DFT results

InPd3Sr2 (R-3m) by HSE06 -> E_f -0.8 eV atom⁻¹